| compound | space group | case | theory | remark | result | expt. |
|---|---|---|---|---|---|---|
| CsRbGe2Cl6 | Pm | +1.6% [100] uniaxial strain, lateral dimensions fixed | revPBE+D3(BJ) | - | calculated energy band gap 3.81 eV | - |
| alpha-NaS | - | - | DFT-LDA | doubtful: it includes the strain energy of another functional's geometry | structural energy difference relative to the P63/mmc form -0.09 meV/atom | - |
| Zr6AlSb | P-6m2 | at 7.5 GPa | DFT (r2SCAN) | - | near-Fermi-level density of states (DOS, window half-width ≈ 0.2 eV) 0.749 states/eV per atom | - |
| Pb2ScNbO6 | Amm2 | - | DFT (r2SCAN) | doubtful: it includes the strain energy of another functional's geometry | heat of formation -2.52 eV/atom | - |
| TaNbCN | Pmm2 | -1.2% (010) biaxial strain | DFT (PBEsol) | - | calculated energy band gap 0.00 eV | - |
| 1T-SnS2 | - | +3% (0001) biaxial strain | HSE06@PBE | - | calculated energy band gap 1.69 eV | SnS2 (P-3m1): band gap 2.22 eV (single crystal, n-type, grown by chlorine vapor transport) |
| SiSn | R3m | +5.4% shear, axes [1-100] and [11-20] | AM05 | - | near-Fermi-level density of states (DOS, window half-width ≈ 0.2 eV) 0.099 states/eV per atom | - |
| MgGe2TiO5 | P3m1 | - | r2SCAN+rVV10 | doubtful | mh* (harmonic average over directions) 4.371 mₑ | - |
| schafarzikite-type CoSb2O4 | - | - | DFT (r2SCAN) | - | total magnetic moment per atom 0.43 μ_B/atom | - |
| β-Ca3Al2N4 | - | - | HSE06@PBE | - | calculated energy band gap 4.00 eV | - |
| PbSiCSn | P3m1 | - | PET-MAD-S 1.6 (machine-learned potential) | - | minimum optical phonon frequency ω_min at the Γ point (imaginary modes negative) 32.04 1/cm | - |
| GaAlP2 | P-4m2 | - | PET-OMat-S+D3(BJ) (machine-learned potential) | - | cell volume per atom 20.2 Å3/atom | - |
| FePd | Pm-3m | under 1.5 GPa pressure | DFT-LDA | not the ground state | cell volume per atom 12.9 Å3/atom | - |
| Mg3CdSnSiO8 | R3m | - | DFT (PBE) | doubtful: it includes the strain energy of another functional's geometry | heat of formation -2.15 eV/atom | - |
| beta-P4S5 | - | - | PBEsol+D3(BJ) | - | electron effective mass m* 0.77 mₑ | - |
| GaB4N3P2 | R3m | +2% biaxial strain in the (0001) plane | DFT (PBEsol) | - | relative change in the (0001) interplanar spacing -0.524 % | - |